We ran PBEsol on substitutional Al on the Ti site at the coherent C54 TiSi$_2$(001)/O-terminated α-quartz SiO$_2$(0001) interface (one solute atom per 0.59 nm², matched at 1:1 surface cells, rotated by 0.1°, SiO$_2$ strained by -2.9% and -3.4%, with a the shortest axis and c the longest) (remark: not checked against measurements; an idealized interface, with no sites tried inside the SiO2; the solute relaxes over 1 Å off that site) and found that its segregation energy from a substitutional site in bulk TiSi2 (negative if bound) (most stable site) is -2.42 eV.

We ran PBEsol on substitutional Ti on Si sites at the (011) twin boundary of C54-TiSi$_2$ (one antisite atom per 1.13 nm², with a the shortest axis and c the longest) (remark: not checked against measurements) and found that its segregation energy from a substitutional site in bulk TiSi2 (negative if bound) (most stable site) is -0.12 eV.